Simulation summary

crystal; system; method; remark; result
B at the Σ13 symmetric tilt grain boundary of fcc Cu with boundary plane (320) and tilt axis [001]; solute coverage of one atom per 0.69 nm²; DFT-PBEsol; only its sign in r2SCAN was checked against measurements; effect of solute on work of separation, per solute atom, Rice-Wang (positive = cohesion-enhancing, negative = embrittling), ground-state solute site on either fracture surface 0.58 eV
Ni at the (530)[001] Σ17 symmetric tilt GB in bcc Mo; solute coverage of one atom per 0.87 nm²; DFT (r2SCAN); only its sign was checked against measurements; "effect of solute on work of separation, per solute atom, Rice-Wang (positive = cohesion-enhancing, negative = embrittling), ground-state solute site on either fracture surface -0.24 eV; change in the Griffith work of interfacial separation due to the solute (most stable site on either fracture surface) -0.04 J/m2"